Simulation summary

formula	space group	system	functional	remark	result
PdNa₂S₂	Immm, #71	-	DFT-PBEsol	without LO-TO splitting	highest zone-center phonon 326 cm⁻¹
CuLuO₂	R3̄m, #166	-	BLYP	-	volume 15.5 Å³ per atom
PTe	I4/mmm, #139	-	HSEsol	-	density of states within about 0.2 eV of the Fermi level 0.287 states/eV per atom; mean Fermi velocity 12.55 10⁵ m/s
Rh3PtAl4	P4/mmm	-	DFT-PBEsol	-	density of states within about 0.2 eV of the Fermi level 0.425 states/eV per atom
SnRu	Pm3̄m, #221	-	DFT (LDA)	doubtful	density of states within about 0.4 eV of the Fermi level 0.443 states/eV per atom
Au₂Ca₂AsP	P3m1, #156	-	DFT-r2SCAN	doubtful	volume 21.7 Å³ per atom
AuAl3P4	P3m1	-	DFT-PBEsol	-	formation energy -0.32 eV per atom
Li₂GeSe₃	Imm2, #44	-1% (001) biaxial strain	DD-RSH-CAM	-	theoretical smallest direct gap 2.259 eV
Pt₂Mo₂Ti₃Hf	I4mm, #107	+2.4% (110) biaxial strain	PET-OMat-S (machine-learned potential)	-	energy relative to the unstrained cell 12.20 meV/atom; mean in-plane stress, positive in tension 5.069 GPa
NiScMg	Cmcm, #63	-	DFT-r2SCAN	-	phonon-limited resistivity at 300 K 22.9 μΩ cm
PtTiS₃Te	P3m1, #156	-	r2SCAN+rVV10	-	lowest optical phonon at the zone centre (negative if imaginary) 25.12 cm⁻¹
RuCo3Al4	P4/mmm	-	DFT (LDA)	-	density of states within about 0.2 eV of the Fermi level 0.387 states/eV per atom